Simulation summary

* zinc-blende indium monophosphide (F-43m), H interstitial, lowest-energy structure taken separately for each charge: HSE06 formation energy change ΔE_form at the VBM for defect charge +1 and a -1.5% hydrostatic change in cell volume 94 meV, formation energy change ΔE_form at the VBM for defect charge +1 and a +1.5% hydrostatic change in cell volume -91 meV, strain-induced change in formation energy of the defect in charge state +1 with the Fermi level at the valence band maximum, most favourable orientation, (001) biaxial strain of -2% 171 meV, strain-induced change in formation energy of the defect in charge state +1 with the Fermi level at the valence band maximum, most favourable orientation, (001) biaxial strain of +2% 1 meV, formation enthalpy change of the defect in charge state +1 with uniaxial loading along [110] to -1% strain, preferred orientation, Fermi energy at the valence-band edge 69 meV, formation enthalpy change of the defect in charge state +1 with uniaxial loading along [110] to +1% strain, preferred orientation, Fermi energy at the valence-band edge -10 meV
* underdense amorphous InGaZnO4 of density 4.75 g/cm³, O atom (bonded to 1 In, 1 Ga and 2 Zn at 1.82 to 2.40 Å), pristine, quenched model 7: HSE06 on r2SCAN geometries (remark: such values missed their lab check; a learned potential made the glass) oxygen-17 quadrupolar coupling C_Q 2.95 MHz
* monoclinic HfO2 (P21/c), interstitial H, charge 0, spin 1/2, about C1 symmetry, nucleus: Hf with 7 O at 2.04 to 2.25 Å, 4.29 Å from the atom with the most spin: DD-PBE0 on HSE06 geometries (remark: this charge is never the stable one; the isotropic part lacks core polarization) isotropic component of the ¹⁷⁷Hf hyperfine tensor 15.7 MHz, b(¹⁷⁷Hf) in A∥ = a + 2b 1.13 MHz
* Ru(0001) with 4.0 Cl per nm² on its terrace, etch step *RuO2Cl + *Cl → RuO2Cl2(g) (the Ru is an adatom, and takes Cl from the terrace), 1.01 nm² cell: rev-vdW-DF2//r2SCAN+rVV10 (remark: not checked against measurements; a structure isn't fully relaxed) reaction energy, final state the adsorbed product in its most stable form found 0.19 eV, product desorption energy, starting from its lowest-energy adsorption mode found 5.28 eV
* amorphous Al2O3 with 7.2 OH per nm², carrying the product of Mo(cht)(CO)3 → Mo(cht)(CO)2* + CO, H2 adsorbed, 1.11 nm² cell, gas at 10 Pa: transition-state theory on rev-vdW-DF2//r2SCAN+rVV10 (remark: not checked against measurements; one patch of a glass that a learned potential made; the slab has a lower form) log10(equilibrium coverage) of the molecularly adsorbed species at 250 °C, as a fraction of sites and with reactions neglected -7.8
* gaseous MnI(CO)3, name: tricarbonyliodomanganese: ωB97M-V//ωB97X-D3(BJ) (remark: not checked against measurements; a ground state's spin is unsure; probably a little low, as the bonds to iodine come out too short) EA_vert 1.80 eV
* α-quartz SiO2 (P3221), B on Si's site next to C on Si's site, charge 0, spin 1/2, about C1 symmetry: HSE06 total spin population on the B atoms 0.00 electrons, total spin population on the C atoms 0.00 electrons, total spin population on the O atoms 1.00 electrons, total spin population on the Si atoms 0.00 electrons
* non-crystalline Ga-Zn oxide of metal composition Ga:Zn = 1:2, Ga atom (bonded to 4 O at 1.81 to 1.94 Å), pristine, quenched model 1: r2SCAN (remark: such values missed their lab check; a learned potential made the glass) NQCC C_Q for Ga-71 -19.2 MHz, quadrupolar asymmetry parameter ηQ 0.85
* rock salt GaN with O on 12.5% of the anion sites and compensating vacancies on 4.17% of the cation sites, stress-free, Ga46N42O6 cell: r2SCAN+rVV10 (remark: this method missed its lab check) energy relative to the wurtzite phase 760.1 meV per formula unit
* WCl5 (tungsten(V) chloride) (C2/m): r2SCAN+rVV10//rev-vdW-DF2 (remark: open d shells are described poorly without a U; on a k-mesh that can miss the band edges) calculated band gap 0.06 eV
* LiF(100), reaction Li* + F* + HI(g) → LiI* + HF(g) at a top Li atom (originally bonded to 5 F), 1.18 nm² cell: r2SCAN+rVV10 (remark: not checked against measurements) reaction energy of the ligand uptake step 0.48 eV
* vacancy on an O site in a stack of amorphous HfO2 with TiN(001) electrodes on both sides, amorphous HfO2 region, 4.3 Å away from the last atomic plane of the electrode at interface 2, bonded to 3×Hf, 8.6×10¹³ cm⁻²: r2SCAN (remark: one site in one model; not checked against measurements) formation energy with the electron reservoir at the electrode Fermi level and O2 molecules as the atomic reservoir 6.65 eV, reaction energy for O scavenging from this site by the electrode, interstitial incorporation in its interior (negative = exothermic) 8.24 eV, energy to transfer this site's O onto an already vacant N site of the electrode (negative if energetically favourable) 2.02 eV, interface segregation energy of O from this site, nearer interface (negative if favourable) 1.87 eV
* reaction Mo((CH3)3CN)2(N(CH3)2)2* → Mo((CH3)3CN)(N(CH3)2)2* + (CH3)3CN* on Mo(110) precovered with 9.1 O per nm², supercell area of 1.75 nm²: rev-vdW-DF2 (remark: this method puts whole depositions too far uphill; the layer rearranges into a higher form than its reference, and a lower one may exist) ΔE_rxn (species adsorbed separately) -2.30 eV
* Ta in place of one Si atom in the top plane of the Ru/Si-terminated CsCl-type RuSi(110) surface: r2SCAN+rVV10 on rescaled rev-vdW-DF2 geometries (remark: the same calculation in rev-vdW-DF2 missed its lab check on pure metals) substitutional energy of Ta at the Si site (μ_Ta and μ_Si from the pure solids) 0.51 eV, segregation energy ΔE_seg referenced to a like site 4.2 Å beneath the surface (negative values favour this site) 0.08 eV
* V_O defect in amorphous In-Zn oxide, In/Zn = 1/1, sample #6, 162 atoms: HISS + transition-state theory with r2SCAN prefactors (remark: a learned potential made the glass; not checked against measurements) activation energy of the defect diffusion coefficient, charge +2, 100–400 °C 1.18 eV, common logarithm of the pre-exponential diffusion constant D₀ in cm² s⁻¹, charge state +2, 100 to 400 °C -2.1
* wurtzite AlN co-doped with Be (4.17% of cation sites) and Zr (4.17% of cation sites), fully relaxed, single Al44Be2Zr2N48 SQS: LDA longitudinal bulk acoustic wave velocity along the c axis, open circuit 10.39 km s⁻¹